Calculated properties

| Crystal | Space group | System | Method | Remark | Result |
|---|---|---|---|---|---|
| tetragonal Mo2RuRh3Si2 | I4mm | uniaxial strain ∥ [110]: -2.4%, transverse dimensions constant | MACE-MPA-0 (machine-learned potential) | - | ΔE vs. the undeformed cell 12.60 meV atom⁻¹; axial stress under uniaxial loading (tensile positive) -12.86 GPa |
| GdOF | P4/nmm | - | DFT (PBEsol) | - | lowest zone-center optical phonon frequency (negative if imaginary) 88.62 cm⁻¹ |
| tetragonal MgY2Ag | P4/mmm | - | HSE06 hybrid DFT | - | Debye temperature from elastic constants 271.4 K |
| tetragonal ScSbSe | P4/nmm | ε_[001] = +3%, uniaxial | MACE-MPA-0 (machine-learned potential) | without LO-TO splitting | highest-frequency Γ mode without LO–TO splitting 194 cm⁻¹ |
| CaB2GeO6 | R-3 | - | DFT (PBEsol) | - | shear modulus (VRH average) 70.82 GPa; aggregate Young's modulus Y (VRH) 181.2 GPa; elastic stiffness coefficient c11 321.1 GPa; elastic stiffness coefficient c12 95.23 GPa; elastic stiffness coefficient c13 79.25 GPa |
| tetragonal Sc2IrPd | P4/mmm | - | HISS | - | volume per atom 17.2 Å³/atom |
| rhombohedral CdHg3Se3Te | R3m | - | Stillinger-Weber (force field) | - | elastic stiffness coefficient c44 17.77 GPa; Poisson's ratio (Hill) 0.324; polycrystalline longitudinal elastic wave velocity vl 3.152 km/s; S-wave velocity of the polycrystalline material 1.609 km/s; Debye temperature from elastic constants 173.8 K |
| tetragonal Zr5Ag | P4/mmm | - | MS-PBEl | - | volume per atom 22.2 Å³/atom |
| tetragonal Ti3CN2 | I4/mmm | - | MS0 | - | heat of formation -1.54 eV/atom |
| Ag2Hg2P2Se7S | P1 | - | r2SCAN meta-GGA | - | average Se nearest-neighbor distance 2.227 Å |
| trigonal MgBeZnSe3 | P3m1 | - | r2SCAN meta-GGA | - | volume per atom 22.0 Å³/atom |
| orthorhombic Pt4SiGe | Imma | - | HSE06 hybrid DFT | - | volume per atom 15.3 Å³/atom |